Calculated properties

La2NiGaSi2 (Pmm2) / DFT-r2SCAN / total magnetic moment per atom: 0.0 μB per atom